Simulation summary

When a surface In atom (bonded to 5 O; 1.4 Å below the adsorbate-free surface's top heavy atom) beside reacted HCl (split into Cl (on In) and H (on O)) on hydroxyl-terminated bixbyite In2O3(111) with 3.4 bridging OH groups per square nanometer (adsorption density 0.56 nm⁻²) is calculated with r2SCAN ΔSCF on r2SCAN+rVV10 geometries (remark: its lab check passed, but had no case like this; its calibration, in a metal, may not carry over; other products may be lower), the In 3d5/2 BE (vs. E_vac of the adsorbate-free surface, one-point calibration to experiment) is 448.60 eV. We ran transition-state theory with Eckart tunneling on PW6B95-D3(BJ)//ωB97X-D3(BJ) on the homogeneous gas-phase protolytic reaction between Ga(CH3)(OH)2 and H2O producing Ga(OH)3 and CH4 (remark: the same calculation in ωB97M-V missed its lab check on rates) and found that its log10 k_HPL at 100 °C (k in cm³/molecule/s) is -23.6, its log10 k_HPL at 200 °C (k in cm³/molecule/s) is -21.6, its log10 k_HPL at 300 °C (k in cm³/molecule/s) is -20.1 and its log10 k_HPL at 400 °C (k in cm³/molecule/s) is -19.1.